| Formula | Theory | Result |
|---|---|---|
| adsorbed CH2CCHCHCHCHCHCH on Al-terminated θ-CuAl2(001) | rev-vdW-DF2 | closest C(ads)–Al(surf) contact 2.00 Å; longest intra-adsorbate C-C bond length 1.52 Å |
| CCC* on Al/Sc-terminated Al3Sc(111) | rev-vdW-DF2 | closest C(ads)–Al(surf) contact 2.04 Å; closest C(ads)–Sc(surf) contact 2.20 Å; intra-adsorbate C–C bond length 1.33 Å |
| CpH adsorbed on Al-terminated RuAl(100) | rev-vdW-DF2 | closest C(ads)–Al(surf) contact 2.11 Å; longest intra-adsorbate C-C bond length 1.55 Å |
| CH2NH adsorbed on Al/Ni-terminated NiAl(110) | rev-vdW-DF2 | closest C(ads)–Al(surf) contact 2.03 Å; closest N(ads)–Al(surf) contact 1.92 Å; closest N(ads)–Ni(surf) contact 1.99 Å; d(C–H) in the adsorbate 1.10 Å; d(C–N) in the adsorbate 1.49 Å; d(N–H) in the adsorbate 1.02 Å |